{"compound": "Ti(N(CH3)2)3Cp adsorbed on Si-terminated C49-TiSi2(021) (axes a < c < b)", "method": "r2SCAN+rVV10//rev-vdW-DF2", "remark": "the same calculation in rev-vdW-DF2 missed its lab check", "formation energy relative to gas-phase Ti(N(CH3)2)3Cp [eV]": -1.40, "E_f (vs. Ti(s), CH4(g), NH3(g), H2(g)) [eV]": 9.27}
{"compound": "Cl atom transfer from adsorbed SiCl2I2 to the Si-terminated Mo3Si(110) surface, leaving SiClI2*", "method": "r2SCAN+rVV10//rev-vdW-DF2", "remark": "not checked against measurements", "energy of reaction with all species adsorbed separately [eV]": -0.34}
{"compound": "oxygen vacancy near the a-ZrO2/a-Al2O3 interface", "system": "5.7 Å into the amorphous ZrO2 from interface 1, at a site bonded to 3 Zr, Fermi level at the VBM of amorphous ZrO2, against O2 molecules", "method": "HISS", "remark": "one site in one model; a lower structure may be missing; not checked against measurements", "formation energy of the defect with charge q = +2 [eV]": -3.69}
{"compound": "amorphous Si3N4 with 4.3 NH2 and 4.3 NH per 100 Å² of surface", "system": "(cyclopentadienyl)tris(dimethylamido)hafnium adsorbed on a full inhibitor layer of CF3COOH (bound by CF3COOH + NH2* → C2O2F3* + NH3; 3.4 per nm²), less one molecule per cell,, 1.16 nm² cell, gas at 10 Pa", "method": "transition-state theory on rev-vdW-DF2//r2SCAN+rVV10", "remark": "not checked against measurements; one patch of a glass that a learned potential made; the slab has a lower form; with estimated vibrations", "common logarithm of the fraction of sites occupied by the intact molecule at equilibrium at 250 °C, disregarding reactions": -7.6}